Computed values

r²SCAN gives EuPdAt4O12 (C2) a states at the Fermi level per eV per atom of its element (Eu 5d) of 0.033, a states at the Fermi level per eV per atom of its element (Eu 4f) of 4.42, a states at the Fermi level per eV per atom of its element (Pd 4d) of 0.043, a states at the Fermi level per eV per atom of its element (At 6p) of 0.17 and a states at the Fermi level per eV per atom of its element (O 2p) of 0.032.
r²SCAN predicts that Zn8Pt2Co (Immm, no. 71) has a states at the Fermi level per eV per atom of its element (Co 3d) of 0.86, a states at the Fermi level per eV per atom of its element (Pt 5d) of 0.16 and a states at the Fermi level per eV per atom of its element (Zn 3d) of 0.007.
r²SCAN gives V2HfB4 (Immm, no. 71) a states at the Fermi level per eV per atom of its element (Hf 5d) of 0.13, a states at the Fermi level per eV per atom of its element (V 3d) of 0.49 and a states at the Fermi level per eV per atom of its element (B 2p) of 0.043.
r²SCAN predicts that Zn4Pd (Cmmm, no. 65) has a states at the Fermi level per eV per atom of its element (Pd 4d) of 0.17 and a states at the Fermi level per eV per atom of its element (Zn 3d) of 0.005.
r²SCAN gives InRu2P (Pmmn, no. 59) a states at the Fermi level per eV per atom of its element (Ru 4d) of 0.74, a states at the Fermi level per eV per atom of its element (In 5s) of 0.031, a states at the Fermi level per eV per atom of its element (In 5p) of 0.18 and a states at the Fermi level per eV per atom of its element (P 3p) of 0.082.
r²SCAN gives La2Ni3IrSi4 (P-4m2) a states at the Fermi level per eV per atom of its element (La 5d) of 0.67, a states at the Fermi level per eV per atom of its element (La 4f) of 0.077, a states at the Fermi level per eV per atom of its element (Ni 3d) of 0.35, a states at the Fermi level per eV per atom of its element (Ir 5d) of 0.48 and a states at the Fermi level per eV per atom of its element (Si 3p) of 0.31.
r²SCAN predicts that PtPd5Y6 (Cmmm, no. 65) has a states at the Fermi level per eV per atom of its element (Y 4d) of 0.66, a states at the Fermi level per eV per atom of its element (Pd 4d) of 0.18 and a states at the Fermi level per eV per atom of its element (Pt 5d) of 0.19.
r²SCAN+rVV10 gives Y6As2TeSe3 (C2/m) a states at the Fermi level per eV per atom of its element (Y 4d) of 0.55, a states at the Fermi level per eV per atom of its element (As 4s) of 0.003, a states at the Fermi level per eV per atom of its element (As 4p) of 0.057, a states at the Fermi level per eV per atom of its element (Te 5s) of 0.005, a states at the Fermi level per eV per atom of its element (Te 5p) of 0.063 and a states at the Fermi level per eV per atom of its element (Se 4p) of 0.057.